| Crystal | Space group | System | Method | Remark | Surface energy per unit area [J m-2] |
|---|---|---|---|---|---|
| Mn$_2$CoSn$_3$(010) | Cmmm | terminated by half a plane of CoSn over Sn | r²SCAN | - | 0.99 |
| Ba$_2$Cu$_3$O$_4$Cl$_2$(103) | I4/mmm | terminated by half a plane of Cu over O$_2$Cl | r²SCAN | - | 0.59 |
| ScPtP | Pnma | (210) surface, ending in P over Sc | r²SCAN | - | 0.98 |
| CrF4 | C2/c | (310) surface, ending in F over F and 2 F | r2SCAN+U+rVV10 | - | 0.27 |
| CaCoN$_3$(010) | C2/m | terminated by CaCoN$_3$ over CaCoN$_3$ | r²SCAN | - | 0.63 |
| SrCdGe(001) | Pnma | terminated by Sr over Ge | r²SCAN | - | 0.79 |
| Y$_3$Rh$_3$Ga$_8$(100) | Immm | terminated by Y$_3$Rh$_3$Ga$_8$ over Y$_3$Rh$_3$Ga$_8$ | r²SCAN | - | 1.45 |
| Bi4O7 | P-1 | (110) surface, ending in Bi over O | r²SCAN | - | 0.42 |
| Ba3Cr2MoO9 | P63/mmc | (10-12) surface, ending in half a plane of Ba over BaO2 | r2SCAN+U | - | 1.28 |
| Sr$_2$ScCrAsO$_3$(001) | P4/nmm | terminated by O over Sr | r²SCAN | - | 0.92 |
| chromium monophosphide(100) | Pnma | terminated by P over Cr | r²SCAN | - | 2.13 |
| Cr$_5$B$_3$(001) | I4/mcm | terminated by half a plane of B over 2 Cr | r²SCAN | - | 3.61 |
| HfSi$_2$O$_6$(100) | C2/c | terminated by 2 O over Si and O | r²SCAN | - | 1.12 |
| corundum-type Mg$_4$Nb$_2$O$_9$(10$\bar{1}$1) | - | terminated by O (out of 3 O) over Mg (out of Mg$_2$Nb), O (out of 3 O), 2 O (out of 3 O), MgNb (out of Mg$_2$Nb), 2 O (out of 3 O) and Mg$_2$Nb | r²SCAN | - | 1.36 |
| Bi$_3$S$_4$(40$\bar{1}$) | C2/m | terminated by half a plane of Bi over S | r2SCAN+rVV10 | - | 0.16 |
| LaGaOS$_2$(010) | Pbcm | terminated by S over La | r²SCAN | - | 0.75 |
| o-zirconium(IV) nitride(100) | - | terminated by ZrN over N | r²SCAN | - | 1.77 |
| YMnAlO$_5$(010) | Pbam | terminated by half a plane of Y over half a plane of O, half a plane of O, half a plane of Y and Al | r2SCAN+U | - | 1.60 |
| Fe$_3$F$_8$·2H$_2$O(111) | P$\bar{1}$ | terminated by 2 H over O, half a plane of F and F | r2SCAN+U | - | 0.43 |
| ZnFe2(AsO4)2(OH)2 | P21/c | (010) surface, ending in O over FeAsO3H | r2SCAN+U | - | 0.92 |
| EuPdCd(210) | Pnma | terminated by Pd over Eu | r²SCAN | - | 0.78 |
| BaZnPF(101) | P4/nmm | terminated by Ba over ZnF | r²SCAN | - | 0.67 |
| BaZn2P2 | I4/mmm | (001) surface, ending in half a plane of Ba over P | r²SCAN | The ionisation energy lies outside the usual range, so it may be wrong | 0.59 |
| BaRh2(P2O7)2 | P-1 | (010) surface, ending in half a plane of Ba over O | r²SCAN | - | 0.83 |
| RhSb2 | P21/c | (100) surface, ending in Sb over Rh | r²SCAN | - | 0.92 |
| LaY$_4$In$_5$(110) | P4/mmm | terminated by LaY$_4$In$_5$ over LaY$_4$In$_5$ | r²SCAN | - | 0.92 |
| gadolinium trihydride(0001) | P$\bar{3}$c1 | terminated by 3 H over H | r²SCAN | - | 0.60 |
| HoMgSn(110) | I4/mmm | terminated by half a plane of Mg over HoSn | r²SCAN | - | 1.01 |
| 10H-zinc(II) sulfide(10$\bar{1}$0) | P6$_3$mc | terminated by Zn$_3$S$_3$ over Zn$_4$S$_4$ | r²SCAN | - | 0.82 |
| epsilon-Cu$_3$Sn(100) | Pmmn | terminated by Cu$_3$Sn over Cu$_3$Sn | r²SCAN | - | 1.00 |
| Tb$_2$Cu$_2$In(201) | P4/mbm | terminated by Cu over Tb | r²SCAN | - | 1.13 |
| V$_5$Mo$_2$(001) | C2/m | terminated by half a plane of V over V, Mo, V, V and Mo | r²SCAN | - | 3.20 |